## a shorted capacitor of wurtzite Al0.86Sc0.14N (0001) between Pt(111) electrodes, 8 cation planes thick, ordered alloy with zigzag chains of the rarer cation, fcc Pt strained to fit the film, abrupt single-domain model, planes counted from the interface that the polarization points away from
r2SCAN+rVV10 results
remark: not checked against measurements
g(EF) for cation layer 1: 0.013 per eV per cation
g(EF) for cation layer 2: 0.0016 per eV per cation
g(EF) for cation layer 3: 0.00020 per eV per cation
g(EF) for cation layer 4: 4.2e-05 per eV per cation
g(EF) for cation layer 5: 0.00011 per eV per cation
g(EF) for cation layer 6: 0.00047 per eV per cation

## 4H-silicon carbide, V(C)–V(C) pair, first defect on the hexagonal (h) and second on the cubic (k) C site, net magnetic moment 0 μB when the charge is +2 and 1 μB when it is +1
HISS + one-dimensional multiphonon theory with HSE06 coupling results
remark: such values missed their lab check badly, and real capture can be far faster
σp (direct multiphonon, 300 K, q = +1): 4.5e-21 cm²

## wurtzite GaN with Mg on 25% of the cation sites and Zr on 25% of the cation sites, stress-free, one quasi-random Ga24Mg12Zr12N48 cell
r2SCAN+rVV10 results
crystal volume per cation-sublattice site: 25.21 Å3
c/a lattice parameter ratio: 1.544
ū (cell-averaged internal parameter): 0.3917

## underdense amorphous InGaZnO4 of density 5.53 g/cm³, O atom (bonded to 3 In and 1 Zn; 3.72 Å from the defect) at interstitial H (charge -1; as a hydroxyl; nearest metals Ga at 2.3 Å, Zn at 2.6 Å, In at 2.8 Å, In at 2.8 Å and Zn at 2.9 Å)
HSE06 on r2SCAN geometries results
remark: such values missed their lab check; a learned potential made the glass; it may ionize in a larger cell; metals trap two of the electrons, and in HSE06 such forms are almost never as stable as charge +1; includes a lasting rearrangement of the glass
nuclear quadrupole coupling constant C_Q of ¹⁷O: -2.39 MHz

## pair of neutral Mn and Ni atoms in vacuum, putative electronic ground state
scalar-relativistic r2SCAN results
HOMO level at 2 Å separation: -3.25 eV

## Rh(acac)(CO)2 on Rh(211), acac: acetylacetonate
rev-vdW-DF2 results
remark: this method missed its lab check; some starts fell apart, so it may be short-lived
chemisorption or physisorption energy (negative if bound): -4.12 eV
formation energy relative to Rh(s), CH4(g), H2O(g) and H2(g): 5.61 eV

## amorphous 3:1:2 indium-gallium-zinc oxide, O atom (bonded to 3 In and 1 Zn; 2.80 Å from the defect) at an O vacancy holding one H (charge +1; as H on metal; the missing O was bonded to 1 In and 3 Zn; nearest metals Zn at 2.0 Å, In at 2.1 Å, Zn at 2.4 Å, Zn at 2.5 Å and Zn at 3.4 Å)
LAK on r2SCAN geometries results
remark: such values missed their lab check; a learned potential made the glass
nuclear quadrupole coupling constant C_Q of ¹⁷O: -2.82 MHz

## Sc-doped layered hexagonal GaN (41.7% of cation sites, layers held flat), unstressed, disorder represented by a single Ga28Sc20N48 quasirandom cell
HSE06 on r2SCAN+rVV10 geometries results
remark: this method missed its lab check
calculated band gap (counting any defect levels): 2.84 eV